r²SCAN run on a-InGaZnO4, O atom (neighbours Ga at 1.83 Å (which has 4 O), Ga at 1.92 Å (3 O), In at 2.18 Å (6 O); 3.03 Å from the defect) at an O vacancy holding one H (charge -1; as H on metal; the missing O was bonded to 2 Ga and 1 Zn; nearest metals Ga at 1.6 Å, Zn at 1.6 Å, Ga at 1.9 Å, Zn at 3.6 Å and Ga at 3.8 Å) (remark: such values missed their lab check; a learned potential made the glass; metals trap two of the electrons, and in HSE06 such forms are almost never as stable as charge +1; includes a lasting rearrangement of the glass) finished: nuclear quadrupole coupling constant C_Q of ¹⁷O = 6.32 MHz, η_Q = 0.16